{"compound": "AuTi₂C MAX phase", "method": "DFT-PBEsol", "DOS within ~0.2 eV of E_F [states/eV per atom]": 0.790, "VRH shear modulus G [GPa]": 69.52, "polycrystalline Young's modulus (Hill) [GPa]": 184.3, "elastic constant C11 [GPa]": 270.9, "elastic constant C12 [GPa]": 151.4, "elastic constant C13 [GPa]": 102.0}
{"compound": "NiRuCoAl", "space_group": "#47", "method": "DFT (r2SCAN)", "DOS within ~0.2 eV of E_F [states/eV per atom]": 0.493, "average Fermi velocity [10⁵ m/s]": 3.660, "spin polarisation of the electronic states near the Fermi level [%]": -39.15, "maximum local spin moment [Bohr magnetons]": 2.191}
{"compound": "CuRhTe₄", "space_group": "#10", "system": "at 8 GPa", "method": "DFT (LDA)", "DOS within ~0.2 eV of E_F [states/eV per atom]": 0.450}
{"compound": "AlMgZr₂", "space_group": "#65", "system": "on the lattice of Zr2ZnAl", "method": "N12-SX", "DOS within ~0.2 eV of E_F [states/eV per atom]": 0.512}
{"compound": "ScPd5P", "space_group": "P4/mmm", "method": "r²SCAN+D3(BJ)", "DOS within ~0.2 eV of E_F [states/eV per atom]": 0.242}
{"compound": "Mo2IrNi", "space_group": "P4/mmm", "method": "rMS-RPBEl", "DOS within ~0.2 eV of E_F [states/eV per atom]": 0.672, "average Fermi velocity [10⁵ m/s]": 4.345}
{"compound": "MgZr2Au3", "space_group": "P4/mmm", "system": "on the lattice of MgTi2Au3", "method": "hybrid DFT (HSE06)", "DOS within ~0.2 eV of E_F [states/eV per atom]": 0.511}
{"compound": "PdIr₂Ti₃", "space_group": "#123", "method": "DFT (LDA)", "DOS within ~0.2 eV of E_F [states/eV per atom]": 1.151}
{"compound": "Ga₂Co₃Sr", "space_group": "#191", "system": "on the lattice of SrIr3Ga2", "method": "DFT (r2SCAN)", "DOS within ~0.2 eV of E_F [states/eV per atom]": 0.619, "spin polarisation of the electronic states near the Fermi level [%]": -60.99, "maximum local spin moment [Bohr magnetons]": 1.747}
{"compound": "Ag₃Pd", "space_group": "#194", "method": "vdW-DF3-opt2", "DOS within ~0.2 eV of E_F [states/eV per atom]": 0.283, "relative energy vs. the Pm3̄m polymorph [meV/atom]": 6.18}
{"compound": "fluorite-type Sn₂Pt", "method": "DFT (r2SCAN)", "DOS within ~0.2 eV of E_F [states/eV per atom]": 0.306, "average Fermi velocity [10⁵ m/s]": 9.574}
{"compound": "NbZrAs", "space_group": "#139", "system": "on the lattice of ZrNbSb", "method": "hybrid DFT (HSE06)", "remark": "doubtful: the k-mesh, or the interpolation on it, may be too coarse", "DOS within ~0.2 eV of E_F [states/eV per atom]": 0.464}
{"compound": "Ir₆CoFe₂", "space_group": "#162", "method": "WC", "DOS within ~0.2 eV of E_F [states/eV per atom]": 1.041, "spin polarisation of the electronic states near the Fermi level [%]": -10.07, "maximum local spin moment [Bohr magnetons]": 2.428}
{"compound": "TiWV₂", "space_group": "#225", "system": "at 3 GPa", "method": "DFT (r2SCAN)", "DOS within ~0.2 eV of E_F [states/eV per atom]": 1.635, "average Fermi velocity [10⁵ m/s]": 3.848}
{"compound": "InRhIrTi", "space_group": "#119", "system": "+0.5% biaxial strain in the (001) plane", "method": "SCAN", "DOS within ~0.2 eV of E_F [states/eV per atom]": 0.279, "average Fermi velocity [10⁵ m/s]": 6.540}
{"compound": "CrVMoTaC₂", "space_group": "#99", "system": "+2% uniaxial strain along [110]", "method": "MS2", "DOS within ~0.2 eV of E_F [states/eV per atom]": 0.508}
{"compound": "PtSi", "space_group": "P4/nmm", "method": "DFT (LDA)", "DOS within ~0.2 eV of E_F [states/eV per atom]": 0.128}
{"compound": "CsCl-type RuV", "system": "+2% biaxial strain in the (110) plane", "method": "DFT (LDA)", "DOS within ~0.2 eV of E_F [states/eV per atom]": 1.749, "average Fermi velocity [10⁵ m/s]": 2.821}
{"compound": "MoTiN₂", "space_group": "#141", "system": "on the lattice of TiNbN2", "method": "HSEsol", "DOS within ~0.2 eV of E_F [states/eV per atom]": 0.496}
{"compound": "ZrNbCGe", "space_group": "#187", "method": "DFT (r2SCAN)", "DOS within ~0.2 eV of E_F [states/eV per atom]": 0.532}
{"compound": "GaSb₂BAs₄", "space_group": "#156", "method": "r²SCAN+D3(BJ)", "DOS within ~0.2 eV of E_F [states/eV per atom]": 0.381}
{"compound": "CsAgF5", "space_group": "C2/m", "method": "SOGGA11", "DOS within ~0.2 eV of E_F [states/eV per atom]": 0.121}
{"compound": "VRh2", "space_group": "Cmcm", "method": "r²SCAN+rVV10", "DOS within ~0.2 eV of E_F [states/eV per atom]": 1.042}
{"compound": "VGeBi", "space_group": "#107", "method": "hybrid DFT (HSE06)", "DOS within ~0.2 eV of E_F [states/eV per atom]": 0.591, "average Fermi velocity [10⁵ m/s]": 4.762, "VRH shear modulus G [GPa]": 43.56, "polycrystalline Young's modulus (Hill) [GPa]": 111.1, "elastic constant C11 [GPa]": 184.6, "elastic constant C12 [GPa]": 97.49}